compound	space group	system	functional	result
Cd₁₄GeTe₁₆	Pmm2, no. 25	-	r2SCAN+rVV10	crystal density 5.75 g/cm3; E_hull (compound itself excluded from the hull) 24 meV/atom; cohesive energy of the solid 2.47 eV per atom
Sr₃Hf₄Zn₁₀	P6̄m2, no. 187	-	r2SCAN+rVV10	crystal density 7.10 g/cm3; E_hull (compound itself excluded from the hull) 9 meV/atom; cohesive energy of the solid 3.16 eV per atom; total DOS at the Fermi energy 0.49 per eV per atom
W₉Au₆Si₁₆	I4/mmm, no. 139	-	r²SCAN	crystal density 12.30 g/cm3; E_hull (compound itself excluded from the hull) 58 meV/atom; cohesive energy of the solid 5.57 eV per atom; total DOS at the Fermi energy 0.24 per eV per atom
Hf₉Zr₁₂N₂₂	R3̄m, no. 166	-	r²SCAN	crystal density 9.50 g/cm3; E_hull (compound itself excluded from the hull) 44 meV/atom; cohesive energy of the solid 7.27 eV per atom; total DOS at the Fermi energy 0.14 per eV per atom
TaNb₂B₆	P6/mmm, no. 191	-	r²SCAN	crystal density 8.66 g/cm3; E_hull (compound itself excluded from the hull) 23 meV/atom; cohesive energy of the solid 7.17 eV per atom; total DOS at the Fermi energy 0.35 per eV per atom
Mg₃WO₆	R3, no. 146	-	r²SCAN	crystal density 5.60 g/cm3; cohesive energy of the solid 5.77 eV per atom
Ca₂DyTaO₆	P2₁/c, no. 14	-	r²SCAN	crystal density 6.60 g/cm3; E_hull (compound itself excluded from the hull) 4 meV/atom
Fe₁₂(BO₃)(CO₃)₁₁	P1, no. 1	-	r2SCAN+U	crystal density 3.94 g/cm3; E_hull (compound itself excluded from the hull) 6 meV/atom
MnPdGe	Ima2, no. 46	-	r²SCAN	crystal density 8.43 g/cm3; E_hull (compound itself excluded from the hull) -25 meV/atom; cohesive energy of the solid 4.14 eV per atom; total DOS at the Fermi energy 0.31 per eV per atom
NaLaTe₂	R3̄m, no. 166	-	r2SCAN+rVV10	crystal density 5.07 g/cm3; cohesive energy of the solid 4.24 eV per atom
CaNiZn2	Cmcm	-	r²SCAN	crystal density 5.31 g/cm3; E_hull (compound itself excluded from the hull) 23 meV/atom; cohesive energy of the solid 2.69 eV per atom; total DOS at the Fermi energy 0.54 per eV per atom
Sc₇W₃O₂₀	P2, no. 3	NM calculation	r2SCAN+U	crystal density 5.63 g/cm3
Cu₂MgO₄	I4₁/amd, no. 141	-	r2SCAN+U	crystal density 4.57 g/cm3; E_hull (compound itself excluded from the hull) 102 meV/atom
K4IrO5	I4	-	r²SCAN	crystal density 4.09 g/cm3; E_hull (compound itself excluded from the hull) 22 meV/atom; cohesive energy of the solid 3.82 eV per atom
Li₅PbGa₃F₁₈	P321, no. 150	-	r2SCAN+rVV10	crystal density 4.47 g/cm3; E_hull (compound itself excluded from the hull) 72 meV/atom; cohesive energy of the solid 4.19 eV per atom
LaYCoAlO₆	P2₁, no. 4	-	r²SCAN	crystal density 6.42 g/cm3; E_hull (compound itself excluded from the hull) 33 meV/atom; cohesive energy of the solid 6.42 eV per atom